Calculated properties

r2SCAN meta-GGA predicts that a (100)-cut slab of BaRuZnP (ca. 8 Å thick, in the ordered crystal's own setting, outermost Ru sites occupied by Fe) has a net moment of 0.2 μB/atom.